Calculated properties

YNi4Sn12 (Im-3) / r²SCAN / interband part of Im ε(ω) at a photon energy of 3 eV 17 / interband part of Im ε(ω) at a photon energy of 5 eV 5.2
Ba2Sb2As (Immm) / r2SCAN+rVV10 / interband part of Im ε(ω) at a photon energy of 0.5 eV 2.4 / interband part of Im ε(ω) at a photon energy of 0.75 eV 8.3 / interband part of Im ε(ω) at a photon energy of 1 eV 13 / interband part of Im ε(ω) at a photon energy of 1.25 eV 13 / interband part of Im ε(ω) at a photon energy of 1.5 eV 20 / interband part of Im ε(ω) at a photon energy of 2 eV 13
Pd2PtSn (F-43m) / r²SCAN / interband part of Im ε(ω) at a photon energy of 0.5 eV 50 / interband part of Im ε(ω) at a photon energy of 0.75 eV 14 / interband part of Im ε(ω) at a photon energy of 1 eV 9.7 / interband part of Im ε(ω) at a photon energy of 1.25 eV 12 / interband part of Im ε(ω) at a photon energy of 1.5 eV 13 / interband part of Im ε(ω) at a photon energy of 2 eV 9.6
Sc2Cu3Zn (P63/mmc) / r²SCAN / interband part of Im ε(ω) at a photon energy of 3 eV 8.0 / interband part of Im ε(ω) at a photon energy of 5 eV 6.1
SrLaPd4Sn2 (P-6m2) / r²SCAN / interband part of Im ε(ω) at a photon energy of 0.5 eV 32 / interband part of Im ε(ω) at a photon energy of 0.75 eV 24 / interband part of Im ε(ω) at a photon energy of 1 eV 10 / interband part of Im ε(ω) at a photon energy of 1.25 eV 6.4 / interband part of Im ε(ω) at a photon energy of 1.5 eV 7.0 / interband part of Im ε(ω) at a photon energy of 2 eV 6.1
GdCo2B2C (I4/mmm) / r²SCAN / interband part of Im ε(ω) at a photon energy of 3 eV 9.5 / interband part of Im ε(ω) at a photon energy of 5 eV 6.6
Sc4MgRuGa2 (R-3m) / r²SCAN / interband part of Im ε(ω) at a photon energy of 0.5 eV 36 / interband part of Im ε(ω) at a photon energy of 0.75 eV 39 / interband part of Im ε(ω) at a photon energy of 1 eV 29 / interband part of Im ε(ω) at a photon energy of 1.25 eV 22 / interband part of Im ε(ω) at a photon energy of 1.5 eV 20 / interband part of Im ε(ω) at a photon energy of 2 eV 24
Ca2Ni3PdGe4 (P-4m2) / r²SCAN / interband part of Im ε(ω) at a photon energy of 3 eV 6.6 / interband part of Im ε(ω) at a photon energy of 5 eV 7.6
SrCa2Pt9 (R-3m) / r²SCAN / interband part of Im ε(ω) at a photon energy of 0.5 eV 65 / interband part of Im ε(ω) at a photon energy of 0.75 eV 57 / interband part of Im ε(ω) at a photon energy of 1 eV 53 / interband part of Im ε(ω) at a photon energy of 1.25 eV 42 / interband part of Im ε(ω) at a photon energy of 1.5 eV 34 / interband part of Im ε(ω) at a photon energy of 2 eV 24
Pd3Au3Al2 (P-62m) / r²SCAN / interband part of Im ε(ω) at a photon energy of 3 eV 10 / interband part of Im ε(ω) at a photon energy of 5 eV 5.7
Hf2CuSi4 (Cmcm) / r²SCAN / interband part of Im ε(ω) at a photon energy of 0.5 eV 36 / interband part of Im ε(ω) at a photon energy of 0.75 eV 36 / interband part of Im ε(ω) at a photon energy of 1 eV 41 / interband part of Im ε(ω) at a photon energy of 1.25 eV 31 / interband part of Im ε(ω) at a photon energy of 1.5 eV 27 / interband part of Im ε(ω) at a photon energy of 2 eV 24
Mg2Sn2Bi (P21/m) / r2SCAN+rVV10 / interband part of Im ε(ω) at a photon energy of 3 eV 9.9 / interband part of Im ε(ω) at a photon energy of 5 eV 4.2
HoAuPb (F-43m) / r²SCAN / interband part of Im ε(ω) at a photon energy of 0.5 eV 9.0 / interband part of Im ε(ω) at a photon energy of 0.75 eV 11 / interband part of Im ε(ω) at a photon energy of 1 eV 12 / interband part of Im ε(ω) at a photon energy of 1.25 eV 14 / interband part of Im ε(ω) at a photon energy of 1.5 eV 24 / interband part of Im ε(ω) at a photon energy of 2 eV 32
LaMg3Pd (P2_1/m) / r²SCAN / interband part of Im ε(ω) at a photon energy of 0.5 eV 80 / interband part of Im ε(ω) at a photon energy of 0.75 eV 62 / interband part of Im ε(ω) at a photon energy of 1 eV 51 / interband part of Im ε(ω) at a photon energy of 1.25 eV 34 / interband part of Im ε(ω) at a photon energy of 1.5 eV 26 / interband part of Im ε(ω) at a photon energy of 2 eV 15
La3YIn2 (Pmc2_1) / r²SCAN / interband part of Im ε(ω) at a photon energy of 0.5 eV 56 / interband part of Im ε(ω) at a photon energy of 0.75 eV 52 / interband part of Im ε(ω) at a photon energy of 1 eV 41 / interband part of Im ε(ω) at a photon energy of 1.25 eV 32 / interband part of Im ε(ω) at a photon energy of 1.5 eV 31 / interband part of Im ε(ω) at a photon energy of 2 eV 21
LaPdGa2 (Cmmm) / r²SCAN / interband part of Im ε(ω) at a photon energy of 0.5 eV 36 / interband part of Im ε(ω) at a photon energy of 0.75 eV 35 / interband part of Im ε(ω) at a photon energy of 1 eV 33 / interband part of Im ε(ω) at a photon energy of 1.25 eV 24 / interband part of Im ε(ω) at a photon energy of 1.5 eV 21 / interband part of Im ε(ω) at a photon energy of 2 eV 14
Ba2Pt9Al16 (Immm) / r²SCAN / interband part of Im ε(ω) at a photon energy of 0.5 eV 70 / interband part of Im ε(ω) at a photon energy of 0.75 eV 44 / interband part of Im ε(ω) at a photon energy of 1 eV 34 / interband part of Im ε(ω) at a photon energy of 1.25 eV 25 / interband part of Im ε(ω) at a photon energy of 1.5 eV 21 / interband part of Im ε(ω) at a photon energy of 2 eV 11
NbCoSi (Pnma) / r²SCAN / interband part of Im ε(ω) at a photon energy of 3 eV 15 / interband part of Im ε(ω) at a photon energy of 5 eV 12
La2Cu4GaAl3 (P-4m2) / r²SCAN / interband part of Im ε(ω) at a photon energy of 3 eV 9.0 / interband part of Im ε(ω) at a photon energy of 5 eV 8.7
BaYSn3 (Cmcm) / r²SCAN / interband part of Im ε(ω) at a photon energy of 0.5 eV 27 / interband part of Im ε(ω) at a photon energy of 0.75 eV 21 / interband part of Im ε(ω) at a photon energy of 1 eV 25 / interband part of Im ε(ω) at a photon energy of 1.25 eV 24 / interband part of Im ε(ω) at a photon energy of 1.5 eV 18 / interband part of Im ε(ω) at a photon energy of 2 eV 13
Cu3Ir4O12 (Im-3) / r2SCAN+U / interband part of Im ε(ω) at a photon energy of 0.5 eV 44 / interband part of Im ε(ω) at a photon energy of 0.75 eV 14 / interband part of Im ε(ω) at a photon energy of 1 eV 8.0 / interband part of Im ε(ω) at a photon energy of 1.25 eV 4.9 / interband part of Im ε(ω) at a photon energy of 1.5 eV 2.9 / interband part of Im ε(ω) at a photon energy of 2 eV 2.5
SrRh2Ga5 (Immm) / r²SCAN / interband part of Im ε(ω) at a photon energy of 3 eV 7.6 / interband part of Im ε(ω) at a photon energy of 5 eV 7.9
La2Co2Sn2C (C2/m) / r²SCAN / interband part of Im ε(ω) at a photon energy of 3 eV 12 / interband part of Im ε(ω) at a photon energy of 5 eV 9.4
Sc3TlC (Pm-3m) / r²SCAN / interband part of Im ε(ω) at a photon energy of 3 eV 17 / interband part of Im ε(ω) at a photon energy of 5 eV 10
Pd2GaAl2 (P-3m1) / r²SCAN / interband part of Im ε(ω) at a photon energy of 3 eV 9.7 / interband part of Im ε(ω) at a photon energy of 5 eV 6.3
ScAlSi2 (I-4m2) / r²SCAN / interband part of Im ε(ω) at a photon energy of 3 eV 28 / interband part of Im ε(ω) at a photon energy of 5 eV 8.7
PtSiBi (R-3m) / r2SCAN+rVV10 / interband part of Im ε(ω) at a photon energy of 3 eV 13 / interband part of Im ε(ω) at a photon energy of 5 eV 6.2
Mg4In5Al (P4/mmm) / r²SCAN / interband part of Im ε(ω) at a photon energy of 3 eV 6.0 / interband part of Im ε(ω) at a photon energy of 5 eV 1.1
Ba2Au3AlGe4 (P-4m2) / r²SCAN / interband part of Im ε(ω) at a photon energy of 0.5 eV 67 / interband part of Im ε(ω) at a photon energy of 0.75 eV 34 / interband part of Im ε(ω) at a photon energy of 1 eV 23 / interband part of Im ε(ω) at a photon energy of 1.25 eV 15 / interband part of Im ε(ω) at a photon energy of 1.5 eV 13 / interband part of Im ε(ω) at a photon energy of 2 eV 16
ZrMn6Ge6 (P6/mmm) / r²SCAN / interband part of Im ε(ω) at a photon energy of 3 eV 17 / interband part of Im ε(ω) at a photon energy of 5 eV 13
Mg14InGa (P4/mmm) / r²SCAN / interband part of Im ε(ω) at a photon energy of 3 eV 3.6 / interband part of Im ε(ω) at a photon energy of 5 eV 0.73
ThSiTe (I4/mmm) / r2SCAN+rVV10 / interband part of Im ε(ω) at a photon energy of 0.5 eV 14 / interband part of Im ε(ω) at a photon energy of 0.75 eV 3.6 / interband part of Im ε(ω) at a photon energy of 1 eV 3.2 / interband part of Im ε(ω) at a photon energy of 1.25 eV 5.3 / interband part of Im ε(ω) at a photon energy of 1.5 eV 8.0 / interband part of Im ε(ω) at a photon energy of 2 eV 8.7